Computed values

Ba2AuCu (Fm-3m, #225) / hybrid DFT (HSE06) / K0 26 GPa
anti-NiAs-type RhB / MS2 / theoretical bandgap energy 0.00 eV
Fr2TlScCl6 (Fm-3m, #225) / DFT (r2SCAN) / formation enthalpy -2.18 eV per atom
Cs3ReO4 (I-42m, #121) / DFT (r2SCAN) (remark: without LO-TO splitting) / highest-frequency Γ mode without LO–TO splitting 852 cm^-1
In5NP4 (I-4, #82) / DFT (PBEsol) / wavenumber of the lowest-lying optical phonon at the Brillouin zone centre (negative if imaginary) 70.88 cm^-1 / mean κ_lat (T = 300 K) 30.96 W/(m·K) / κph(300 K) perpendicular to the c axis 31.46 W/(m·K) / lattice contribution to the c-axis thermal conductivity at 300 K 29.96 W/(m·K) / mean κ_lat of the monoisotopic crystal at T = 300 K 31.11 W/(m·K)
Zr2S2SeTe (P3m1), +1% biaxial strain in the (0001) plane / HSE06+D3(BJ) / theoretical bandgap energy 0.00 eV
RbCaH2F (P4/mmm, #123), uniaxial [100] strain of +0.8% / DFT (r2SCAN) / wavenumber of the lowest-lying optical phonon at the Brillouin zone centre (negative if imaginary) 68.86 cm^-1 / ε∞ (isotropic average) 2.639 / isotropically averaged refractive index n(λ → ∞) 1.624
MnCo (Pmma, #51) / DFT (r2SCAN) / wavenumber of the lowest-lying optical phonon at the Brillouin zone centre (negative if imaginary) 157.1 cm^-1